When the N_Se defect in ZnInAl2AsSe4 (P1) is calculated with the study of a defect (r2SCAN+rVV10, against HSE06's band edges, with one trapped carrier's self-interaction removed), the E_form (mid-gap Fermi level, growth conditions favoring the defect) is 2.21 eV.

We ran the study of a defect (r2SCAN+rVV10, against HSE06's band edges) on the Cl_i defect in BeAl2SiO6 (Pnma) and found that its E_form (mid-gap Fermi level, growth conditions favoring the defect) is 10.42 eV and its chlorine interstitial defect formation energy relative to the pure element, with the Fermi level at midgap is 9.22 eV.